Simulation summary

Crystal; Space group; Theory; Result
O₆SbSr₂Y; Fm3̄m; r2SCAN shifted to the HSE06 gap; "direct absorption onset at α = 10 μm⁻¹ 6.89 eV; linear absorption coefficient (direct transitions, 589 nm) 0.00 per μm; ideal solar cell efficiency for a 0.5 μm thick absorber with direct absorption only 0.0 %"
RbSrNbS4; P21/m; r2SCAN+rVV10; "average QTAIM charge of Rb 0.84 e; average QTAIM charge of Sr 1.56 e; average QTAIM charge of Nb 1.90 e; average QTAIM charge of S -1.08 e"
FePtSb₆; C2/m; r2SCAN+rVV10; E_f -0.21 eV per atom
N₅NbTi₄; C2/m; DFT-r2SCAN; "reflectivity (450 nm) 49 %; reflectivity (550 nm) 80 %; reflectivity (633 nm) 88 %; reflectivity (650 nm) 89 %"